Simulation summary

a Ge vacancy near the interface of SiO2 on relaxed Si0.25Ge0.75(001), 4.7 Å into the Si0.25Ge0.75 from interface 2, at a site bonded to 3 Ge + 1 Si by TASK (remark: one site in one model; one charge is only metastable; includes a wider rearrangement of the stack; not converged with the cell's size; a broken-symmetry spin state; the same calculation in HSE06 missed its lab check) -> -2/-3 CTL relative to the Si$_{0.25}$Ge$_{0.75}$ VBM 0.87 eV